DFT results

Formula	Space group	System	Functional	Result
zinc-blende ZnS	F-43m	Ti on Zn's site	r2SCAN	Bader charge of the Ti atom (defect charge +2) 1.85 e; Bader charge of the Ti atom (defect charge +1) 1.70 e; Bader charge of the Ti atom (defect charge 0) 1.42 e
unmodified anatase TiO2(101)	-	top Ti atom (originally bonded to 5 O) carrying 1 dmae (the surface has 1 H on its O atoms; dmae = 2-dimethylaminoethoxide), simulation cell with a 1.55 nm² cross-section parallel to the surface	r2SCAN+rVV10	Bader charge of the Ti atom 2.33 e; total Bader charge of the ligands -0.46 e; outward displacement of the Ti atom 0.09 Å; length of the Ti atom's shortest bond to the surface 1.85 Å; number of the Ti atom's remaining bonds to the surface 4